{"formula": "NaBaSb", "sg": "P63/mmc", "xc": "r²SCAN+rVV10", "density [g/cm3]": 4.53, "energy relative to competing phases [meV atom⁻¹]": 38, "crystal binding energy relative to isolated atoms [eV per atom]": 3.08}
{"formula": "FeF3", "sg": "#155", "measured": "FeF3 (R-3c): cohesive energy = 4.25 eV per atom (heats of formation); FeF3 (hexagonal): density = 3.52 g/cm³", "xc": "r²SCAN", "density [g/cm3]": 3.50, "energy relative to competing phases [meV atom⁻¹]": 118, "crystal binding energy relative to isolated atoms [eV per atom]": 4.33}